Simulation summary

We ran LDA on the (112̄0) surface of AuBaGe (P6̄m2) (4.4 Å thick film) and found that its density of electronic states g(E) within roughly 0.2 eV on either side of the Fermi level is 1.164 states/eV per atom.
When the (111) surface of TaH₂ (Fm3̄m) (20.8 Å thick film) is calculated with LDA, the density of electronic states g(E) within roughly 0.2 eV on either side of the Fermi level is 0.323 states/eV per atom.